{"formula": "TiCu4", "sg": "I4/m, #87", "xc": "r2SCAN+rVV10", "mean atomic volume [A^3/atom]": 12.2}
{"formula": "Be3HgTe4", "sg": "P-43m, #215", "case": "biaxially strained by +1.5% in the (110) plane", "xc": "DFT-LDA", "remark": "without LO-TO splitting", "highest-frequency Γ mode without LO–TO splitting [cm-1]": 478}